| Formula | Symmetry | System | Theory | Result |
|---|---|---|---|---|
| MnIr<sub>2</sub>Sn | Fm-3m | - | MS-PBEl | density of states within about 0.2 eV of the Fermi level 0.410 states/eV per atom; mean Fermi velocity 4.086 10⁵ m/s; spin polarisation near the Fermi level 45.47 %; largest spin moment on one atom 3.915 μB |
| Pd<sub>3</sub>Au<sub>2</sub>In<sub>2</sub> | C2/m | - | BEEF-vdW | energy of formation -0.36 eV per atom |
| TiSn<sub>3</sub>S<sub>6</sub>Se<sub>2</sub> | C2 | - | DFT-r2SCAN | computed band gap 0.50 eV |
| CuCo<sub>5</sub> | Cmmm | biaxially strained by +1.5% in the (100) plane | DFT-PBEsol | density of states within about 0.2 eV of the Fermi level 1.072 states/eV per atom; spin polarisation near the Fermi level -68.73 %; largest spin moment on one atom 1.697 μB; energy relative to the unstrained cell 3.913 meV/atom; mean in-plane stress, positive in tension 3.655 GPa |
| FeCo4Pt | P6/mmm | - | HISS | net moment 1.83 μB per atom |
| Hf2ZrVN4 | Pmmm | - | DFT-r2SCAN | longest distance from V to its first shell of neighbours 2.243 Å |
| HfWTi<sub>2</sub>Si<sub>4</sub> | Pmm2 | - | DFT (LDA) | density of states within about 0.2 eV of the Fermi level 0.487 states/eV per atom |
| HgGa<sub>2</sub>SSe<sub>3</sub> | P1 | - | DFT-HSE06 | density 5.665 g/cm³; mean distance to the nearest neighbour 2.392 Å; lattice constant a 5.745 Å; lattice constant b 5.787 Å; lattice constant c 6.713 Å; mean distance from the Hg site to its 4 nearest neighbours 2.644 Å |